When a Zn atom (neighbours O at 1.92, 1.94, 1.96 and 2.15 Å; nearest metal In at 2.88 Å; 3.4 Å from the defect) at an O vacancy (charge +2; the missing O was bonded to 2 Ga and 1 Zn; nearest metals Zn at 1.8 Å, Ga at 2.2 Å, Ga at 2.3 Å, Zn at 2.9 Å and Zn at 3.4 Å) in amorphous form of InGaZnO4 is calculated with HSE06 on r2SCAN geometries (remark: such values missed their lab check; a learned potential made the glass), the quadrupole coupling C_Q of ⁶⁷Zn is 27.2 MHz and the field-gradient asymmetry η is 0.35.